At the PBEsol on HSE06 geometries level, interstitial Ir in alpha-Al2O3 in R-3c (charge -2, spin 1/2, about C1 symmetry, nucleus: Al with 4 O at 1.76 to 1.90 Å and 1 Ir at 2.25 Å, 2.25 Å from the atom with the most spin) (remark: a lower, rearranged state exists; the isotropic part lacks core polarization) shows an isotropic ²⁷Al HFCC of -2.30 MHz and a b(²⁷Al) = (A_∥ − A_iso)/2 of 1.28 MHz.
At the DD-PBE0 on HSE06 geometries level, a Si–Zr defect pair (Si_Al–Zr_Al) in AlN (charge +1, spin 1/2, about C1 symmetry, nucleus: Al with 4 N at 1.86 to 1.95 Å, 3.27 Å from the atom with the most spin) (remark: the isotropic part lacks core polarization) shows an isotropic ²⁷Al HFCC of 13.1 MHz and a b(²⁷Al) = (A_∥ − A_iso)/2 of 1.42 MHz.